{"formula": "BiNa2CsBr6", "sg": "R3", "case": "+2.4% biaxial strain in the (0001) plane", "xc": "WC", "volume [Å³ per atom]": 36.2}
{"formula": "InTaF6", "sg": "Fm-3m", "xc": "r2SCANh", "volume [Å³ per atom]": 25.8}